r²SCAN + T-matrix and Boltzmann transport gives a substitutional iron impurity at the carbon site in 4H-SiC (4H polytype, quasi-cubic (k) C site, charge +1, 1 unpaired electron, Fe relaxed off the site, like an interstitial beside a vacancy, no free-carrier scattering, 1e20 defects/cm³, averaged over directions) (remark: this method missed its lab check on dopants that give free carriers; the defect's scattering is probably a little low; leaves out scattering by the defect's spin or reorientation; may not be converged in the phonon mesh) a phonon heat conductivity at a temperature of 200 K of 241 W/m·K, a phonon heat conductivity at a temperature of 400 K of 109 W/m·K and a phonon heat conductivity at a temperature of 600 K of 76.5 W/m·K.